First-principles data

N3≡Ga• + OH near the polar-face SiO₂/GaN interface (0.7 Å deep in GaN, interface 1, Ga-face (0001) GaN/SiO₂) was studied in HSE06 (remark: one site in one model; the site was built around H, so may be tight; a lower structure may be missing; its depth differs with its charge; not checked against measurements), where its free-radical OH binding energy (positive for binding), total charge +1 unchanged equals 0.97 eV.